Calculations on Zn2SnO4 (P4122) doped with Ce on 3.12% of the Zn sites (7.7×10²⁰ cm⁻³) (periodic array of neutral dopants, site beside 4 O, at the undoped r2SCAN lattice, no spin-orbit coupling) with TASK on r2SCAN geometries (remark: not checked against measurements; the relaxation didn't fully converge) yield a mean energy of the lowest majority-spin Ce f level in the conduction band (above the valence band edge) of 3.55 eV, a bottom of the lowest majority-spin Ce f level in the conduction band (above the valence band edge) of 3.55 eV, a top of the lowest majority-spin Ce f level in the conduction band (above the valence band edge) of 3.55 eV, a filling of the lowest majority-spin Ce f level in the conduction band of 98 % and a share on Ce of the lowest majority-spin Ce f level in the conduction band of 99 %.